Calculations on the (010) surface of Ba6Si2O (P21/c) with r2SCAN yield an ionization potential of 2.02 eV.

With r2SCAN, we obtain for the (11-20) facet of rhombohedral CdGaSbTe (R3m) an ionization potential of 5.10 eV.

With r2SCAN, we obtain for the (100) facet of tetragonal CdZnGe2Sb4 (I-4) an ionization potential of 4.67 eV.

Calculations on the (100) facet of orthorhombic KAgS (Pnma) with r2SCAN yield an ionization potential of 4.05 eV.

With r2SCAN+U, we obtain for the (001) surface of NiGa2O4 (Imma) an ionization potential of 8.09 eV.

Calculations on the (110) facet of antiperovskite Ca3PbO with r2SCAN yield an ionization potential of 1.90 eV.

Calculations on the (010) facet of monoclinic HgZn2Se3 (Cc) with r2SCAN yield an ionization potential of 5.81 eV.

Calculations on the (110) facet of chalcopyrite BeGeAs2 with r2SCAN yield an ionization potential of 5.26 eV.